Simulation summary

1. CaMgTe2 in R-3m, no. 166: HSE06 + SOC intrinsic carrier concentration ni at T = 900 K 1.3e+14 cm⁻³
2. Bi3AsS6 in P21/m: r2SCAN + SOC (remark: The undoped crystal's own electrons and holes change the coefficient by 10 μV/K or more up to 10¹⁸ per cm³ at 600 K and up to 10²⁰ at 900 K, and the second set's often at heavier doping and lower temperature too. Those values, of which some even have their sign reversed, hang on the gap, and on giving electrons and holes the same relaxation time. r2SCAN usually makes a gap too narrow. HSE06 gives these bands a gap of 0.95 eV) intrinsic carrier concentration ni at room temperature 3.6e+14 cm⁻³
3. CaYCuTe2Se in Cmcm, no. 63: r2SCAN + SOC (remark: The undoped crystal's own electrons and holes change the coefficient by 10 μV/K or more up to 10¹⁹ per cm³ at 900 K, and the second set's often at heavier doping and lower temperature too. Those values hang on the gap, and on giving electrons and holes the same relaxation time. r2SCAN usually makes a gap too narrow. HSE06 gives these bands a gap of 1.01 eV) intrinsic carrier concentration ni at room temperature 1.9e+13 cm⁻³
4. ZnSe (zinc selenide) in R3m, no. 160: r2SCAN + SOC intrinsic carrier concentration ni at T = 900 K 3.1e+14 cm⁻³
5. Ba3Ca2Si2N6 in C2/c, no. 15: r2SCAN + SOC intrinsic carrier concentration ni at T = 900 K 6.8e+14 cm⁻³
6. La3BiO3 in C2/m: r2SCAN + SOC (remark: The undoped crystal's own electrons and holes change the coefficient by 10 μV/K or more up to 10¹⁸ per cm³ at 600 K and up to 10¹⁹ at 900 K, and the second set's often at heavier doping and lower temperature too. Those values hang on the gap, and on giving electrons and holes the same relaxation time. r2SCAN usually makes a gap too narrow) intrinsic carrier concentration ni at room temperature 9.6e+13 cm⁻³
7. Ge3As2P in C2/m, no. 12: r2SCAN + SOC (remark: The undoped crystal's own electrons and holes change the coefficient by 10 μV/K or more up to 10¹⁸ per cm³ at 600 K and up to 10¹⁹ at 900 K, and the second set's often at heavier doping and lower temperature too. Those values hang on the gap, and on giving electrons and holes the same relaxation time. r2SCAN usually makes a gap too narrow. HSE06 gives these bands a gap of 0.98 eV) intrinsic carrier concentration ni at room temperature 4.2e+13 cm⁻³
8. ZnSb2O6 in P42/mnm: r2SCAN + SOC intrinsic carrier concentration ni at T = 900 K 4.7e+15 cm⁻³